At the B2GP-PLYP-D3(BJ)//ωB97X-D3(BJ) level, the reaction AlH2(OH2)(g) → AlH(OH2)(g) + H(g) (remark: not checked against measurements; a structure keeps a stray imaginary mode) shows a ΔE_diss(0 K) of 2.28 eV.
According to RPBE, cubic SiC (silicon carbide) (#216) (under (111)[11-2] shear, all other stress components relaxed) has a τ_true(γ = 42%) of 27.8 GPa, a τ_true(γ = 45.5%) of 27.9 GPa and a τ_true(γ = 49%) of 27.3 GPa.
At the rev-vdW-DF2 with HSE06 band edges level, C(i) in rutile titanium dioxide (#136) (chemical potentials referenced to the elemental phases) (remark: a lower state may be missing; not checked against measurements) shows a defect formation energy at mid-gap of -0.81 eV and a q minimizing the formation energy E_f(q) at E_F = E_g/2 above the VBM of 4 e.
At the r2SCAN+rVV10//rev-vdW-DF2 level, the (102) surface plane of orthorhombic RhSi (rhodium silicide) (#62) (outer planes as cut: Si/Rh/Rh/Si at depths of 0.0/0.6/1.1/1.7 Å, axes: 5.6 × 3.1 × 6.4 Å) (remark: not checked against measurements) shows a γ_surf of 2.90 J m-2.
According to DFT-PBEsol, Ag_6 cluster on the clean W-terminated WC(0001) surface (adsorbed without reacting with the surface) (remark: the same calculation in r2SCAN+rVV10 missed its lab check; a larger cell may hold a lower, longer shape) has an energy of the heaped or upright form less the flat-lying form of 0.61 eV.
At the DFT (r2SCAN) level, Nb at the coincidence interface of Mo(110) with O-terminated α-quartz SiO2(0001) (substituting on the most open Mo site, one solute atom per 1.19 nm², matched at 17:6 surface cells, rotated by 4.7°, SiO2 strained by -0.9% and -4.3%) (remark: not checked against measurements; an idealized interface, with no sites tried inside the SiO2; the partner has distorted) shows a segregation energy relative to a substitutional site in bulk Mo (negative = favorable segregation) of -0.06 eV.
According to a collision-limit estimate on PBE0-D3(BJ) with Lindemann falloff, the gas-phase reaction Nb(CH3O)5 → Nb(CH3O)4 + CH3O (remark: not checked against measurements) has a log k upper limit (base 10, k in s⁻¹) at 300 °C and 100 Pa N2 of -12.9.
According to DFT (r2SCAN), H_i in low-density a-InGaZnO4 (ρ = 5.24 g/cm³) (model 6 (168 atoms/cell)) (remark: a learned potential made the glass; not checked against measurements) has a site-averaged energy over all O sites above the lowest-energy form found, q = +1 of 0.86 eV and an energy scatter (1σ) over all O sites, charge +1 of 0.39 eV.